Simulation summary

Q: What does DFT-PBEsol give for monoclinic SrRuPb2O6(0 0 1) surface (space group P21/c) (slab thickness = 16.6 Å)?
A: The net magnetic moment μ is 0.13 μ_B/atom.

Task: estimate the r²SCAN+rVV10 result for monoclinic FeCoPd2Ni5 (space group Cm).
Answer: net magnetic moment μ 1.03 μ_B/atom

Q: What does HISS give for cubic MgV4S8(0 0 1) surface (space group F-43m) (slab thickness = 9.7 Å)?
A: The net magnetic moment μ is 0.46 μ_B/atom.

Q: What does DFT-PBEsol give for cubic Mn4Co8ZnIn3 (space group Pm-3m)?
A: The net magnetic moment μ is 1.02 μ_B/atom.

Task: estimate the hybrid DFT (HSE06) result for tetragonal Hf3Cr2N5(1 1 0) surface (space group I4/mmm) (slab thickness = 8.8 Å).
Answer: net magnetic moment μ 0.64 μ_B/atom

Task: estimate the DFT (r2SCAN) result for monoclinic Co5Pd2(1 0 0) surface (space group C2/m) (slab thickness = 8.4 Å).
Answer: net magnetic moment μ 1.49 μ_B/atom

Task: estimate the DFT (r2SCAN) result for monoclinic Fe2Pt4Ni3(1 0 0) surface (space group C2/m) (slab thickness = 7.8 Å).
Answer: net magnetic moment μ 1.19 μ_B/atom

Q: What does r²SCAN+rVV10 give for cubic Fr3FeF6(1 1 0) surface (space group Fm-3m) (slab thickness = 13.5 Å)?
A: The net magnetic moment μ is 0.50 μ_B/atom.

Task: estimate the hybrid DFT (HSE06) result for monoclinic H4MnO2Cl2 (space group C2/m) (remark: not the ground state).
Answer: net magnetic moment μ 0.56 μ_B/atom

Q: What does hybrid DFT (HSE06) give for Fe2Ni3Cu (space group P4/mmm)?
A: The net magnetic moment μ is 1.37 μ_B/atom.

Q: What does HSE12s give for rhombohedral Co2AgCu(11-20) surface (space group R3m) (slab thickness = 3.9 Å) (remark: doubtful: the run may have ended in a false, metastable or unconverged electronic or spin state)?
A: The net magnetic moment μ is 1.11 μ_B/atom.

Task: estimate the HISS result for monoclinic Ni4ZnO5(1 0 0) surface (space group C2/m) (slab thickness = 12.8 Å) (remark: not the ground state).
Answer: net magnetic moment μ 0.67 μ_B/atom

Task: estimate the DFT (LDA) result for cubic MnRu2As(1 1 0) surface (space group Fm-3m) (slab thickness = 6.3 Å).
Answer: net magnetic moment μ 0.77 μ_B/atom

Task: estimate the r²SCAN+D3(BJ) result for rhombohedral VSb3Se8 (space group R-3m).
Answer: net magnetic moment μ 0.16 μ_B/atom

Task: estimate the DFT (r2SCAN) result for the (10-10) surface of PdNi5 (space group P-3m1) (6.6 Å film).
Answer: net magnetic moment μ 0.70 μ_B/atom

Task: estimate the DFT-PBEsol result for Mn5FeNi4 (space group P4/m).
Answer: net magnetic moment μ 2.11 μ_B/atom

Task: estimate the DFT (LDA) result for the (110) surface of CoFe (space group Pm-3m) (5.9 Å film).
Answer: net magnetic moment μ 2.18 μ_B/atom

Q: What does DFT-PBEsol give for hexagonal CrRh2(10-10) surface (space group P-62m) (slab thickness = 18.4 Å)?
A: The net magnetic moment μ is 0.15 μ_B/atom.

Q: What does DFT (r2SCAN) give for tetragonal Fe2Al(0 0 1) surface (space group I41/amd) (slab thickness = 5.6 Å)?
A: The net magnetic moment μ is 1.66 μ_B/atom.

Q: What does DFT (r2SCAN) give for a (10-10) slab of La3IrNi2Zn3 (ca. 12 Å thick, in the ordered crystal's own setting, outermost La sites occupied by Ce)?
A: The net magnetic moment μ is 0.15 μ_B/atom.

Q: What does MS1 give for tetragonal Mn4Ir2Co4NiPdGa4 (space group I-42m)?
A: The net magnetic moment μ is 1.16 μ_B/atom.

Q: What does DFT (LDA) give for tetragonal U4Ir4TlIn (space group P4/m)?
A: The net magnetic moment μ is 0.16 μ_B/atom.

Q: What does r²SCAN+rVV10 give for tetragonal WFe2Ni(1 0 0) surface (space group I-4m2) (slab thickness = 5.4 Å)?
A: The net magnetic moment μ is 1.20 μ_B/atom.

Q: What does DFT (r2SCAN) give for the (101) surface of CaLaCo4As4 (space group P4/mmm) (3.7 Å film)?
A: The net magnetic moment μ is 0.65 μ_B/atom.